First-principles data

hexagonal CaRbP₃O₉ (No. 188) | r²SCAN | field gradient Vzz (Rb): 4.04 ×10²¹ V/m² | field gradient's asymmetry (Rb): 0.00 | quadrupole coupling size (Rb): 13.0 MHz | highest NQR line (Rb): 6.52 MHz | field gradient Vzz (Ca): -0.85 ×10²¹ V/m² | field gradient's asymmetry (Ca): 0.00
monoclinic ZnLi₄SeO₆ (No. 5) | r²SCAN | mean Bader basin volume (Li): 2.9 Å³ | mean Bader basin volume (Zn): 8.5 Å³ | mean Bader basin volume (Se): 6.3 Å³ | mean Bader basin volume (O): 13.0 Å³